Fe2CoNi in P4/mmm was studied in MACE-MPA-0 (machine-learned potential), where its minimum optical phonon frequency ω_min at the Γ point (imaginary modes negative) equals 112.5 cm-1.

Within PET-OMat-S+D3(BJ) (machine-learned potential), InYTe2Cl2 in Pc is found to have a minimum optical phonon frequency ω_min at the Γ point (imaginary modes negative) of 36.28 cm-1.